- Hf3Zr3C2N2 (Pm, No. 6), ε_biax = +1.6% in the (010) plane, all other strains zero: DFT (LDA) density of states within about 0.2 eV of the Fermi energy 0.616 states/eV per atom, E_strain 10.19 meV per atom, half-trace of the in-plane stress tensor (compression negative) 7.018 GPa
- NiW (P4/mmm, No. 123), using the NiFe cell parameters: PET-OMat-S (machine-learned potential) VRH shear modulus G 161.6 GPa, VRH Young's modulus 442.1 GPa, elastic stiffness c11 910.8 GPa, elastic stiffness c12 299.8 GPa, elastic stiffness c13 478.4 GPa, elastic stiffness c33 672.0 GPa
- AuNiSn2 (P-31m, No. 162): MACE-MPA-0 (machine-learned potential) formation energy per atom -0.2 eV/atom
- HfPtS4 (P2/m, No. 10), ε_biax = -1.2% in the (100) plane: SevenNet-0+D3(BJ) (machine-learned potential) volume per atom 19 Å³ per atom